27H-SiC [P3m1], +1% uniaxial strain along [11-20], other dimensions held; MACE-MPA-0 (machine-learned potential); energy relative to the unstrained cell 1.476 meV/atom; uniaxial stress, positive in tension 4.459 GPa
V3Pd2Pt [P4/mmm], under uniaxial strain of +0.8% in the [110] direction; PET-OMat-S (machine-learned potential); energy relative to the unstrained cell 0.420 meV/atom; uniaxial stress, positive in tension 1.185 GPa